RPBE//r²SCAN+rVV10 run on clean 2×1 Si(001) with all top-layer sites occupied by germanium, neutral Sb atom on Si's site, 2.36 nm² slab cell (remark: r2SCAN+rVV10 missed its lab check; may include the trapping of the dopant's carrier) finished: ΔE_seg (L9 → L2), <0 favourable = -0.64 eV, ΔE(9→3) between dimer rows, negative when favorable = -0.35 eV, E_seg(9→3), site below a dimer row, negative = favourable = -0.17 eV, layer-9-to-layer-4 segregation energy, inter-row position, negative values favour segregation = -0.31 eV, E_seg, 9th → 4th layer, under a dimer row (negative if favorable) = -0.18 eV, segregation energy from layer 9 to layer 6, negative if favorable = -0.12 eV
DFT-r2SCAN run on interstitial H at the coincidence interface of B20 CoSi(001) with Ru(0001), 0.96 nm² of interface per solute atom, supercell with 5:15 surface cells, rotation angle 11.6°, in-plane strains in Ru of 2.5% and -1.4% (remark: not checked against measurements; an idealized interface, with no sites tried inside the Ru; the host has moments that may be an artifact; the interface was relaxed in a higher electronic state) finished: E_seg at the most stable site, relative to a bulk CoSi interstitial site (negative = bound) = -0.75 eV
r²SCAN+rVV10 run on otherwise H-covered Si(001)-2×1 with rebonded SB steps, reaction Si2H6(g) → SiH3* + SiH3* (dissociative adsorption) at the two atoms of the upper terrace's last dimer (bare Si and bare Si), 4.73 nm² cell finished: Si-Si distance at the transition state (a bond that the reaction forms, shorter of two) = 2.59 Å, Si-Si distance at the transition state (a bond that the reaction forms, longer of two) = 2.94 Å, d(Si–Si) at the TS (bond cleaved) = 2.47 angstrom, lower bound on the imaginary frequency of the transition state = 181 1/cm
DD-r²SCAN run on monoclinic IGZO [P2/m], vacancy–vacancy complex (V_{O}–V_{Zn}), ordered cation arrangement, at the O site with 2 Ga and 2 Zn nearest neighbours, mean distance 1.99 Å, net magnetization 0 μB in charge state +2 and 1 μB in charge state +1, metastable structure in charge state +2 (remark: may be a broken-symmetry spin state; one charge is never the lowest (negative U)) finished: generalized coordinate change ΔQ, charge states +2/+1 = 5.69 amu^½ Å, maximum atomic displacement between charge states +2 and +1 = 0.30 angstrom
DFT-r2SCAN run on germanium, H–O complex (Hᵢ–Oᵢ), at the measured lattice, charge +1, C2 symmetry, local vibrational mode: the highest of 5, mainly a stretch of O-H finished: fractional contribution of the defect's hydrogen atom to the kinetic energy of the mode = 0.94, fractional contribution of the defect's oxygen atom to the kinetic energy of the mode = 0.06, vibration angle of the defect's H atom from a ⟨110⟩ direction = 0 deg
scalar-relativistic PBE0 run on isolated neutral Na–Ca atom pair, lowest state found, E(AB) − E(A) − E(B) (remark: not checked against measurements) finished: pair potential V(r) at r = 0.4 Å = 1037.1 eV, pair potential V(r) at r = 0.45 Å = 761.9 eV, pair potential V(r) at r = 0.5 Å = 557.9 eV, pair potential V(r) at r = 0.6 Å = 315.0 eV, pair potential V(r) at r = 0.7 Å = 192.5 eV, pair potential V(r) at r = 0.8 Å = 126.2 eV
harmonic transition-state theory on RPBE//rev-vdW-DF2 run on reaction HiPr-amd* → iPr-amd* + H* on Co/Si-terminated CoSi(100), HiPr-amd: N,N'-diisopropylacetamidine, iPr-amd: N,N'-diisopropylacetamidinate finished: log₁₀(k_−1/s⁻¹), reverse step, per site with θ = 1 for each reacting adsorbate, T = 300 °C = 4.6, log10 of the reactive sticking probability at 300 °C = -11.1
RPBE//rev-vdW-DF2 run on SiCl₂N(CH₃)₂ on the mixed cobalt/silicon-terminated CoSi₂ (110) surface (remark: the same calculation in rev-vdW-DF2 missed its lab check) finished: formation energy referenced to gas-phase CH₄, NH₃, SiH₄, HCl and H₂ = 0.35 eV